According to r²SCAN, a substitutional As impurity at the Ge site (site 3 of 6) in SiGe (space group #8) (on 1 of 18 sublattice sites) (remark: doubtful) has a substitution energy E_sub of 0.40 eV. At the PET-MAD-S 1.6 (machine-learned potential) level, a substitutional Ta impurity at the Zr site in HfZrNbN3 (space group #5) (on 1 of 5 sublattice sites) shows a substitution energy E_sub of 1.65 eV.